At the r²SCAN+D4 level, GaOI in Pca21 shows a magnetic moment of 0.00 μB/atom.
According to HSE06, LiGaO2 in I-42d has a formation enthalpy of -2.10 eV atom⁻¹.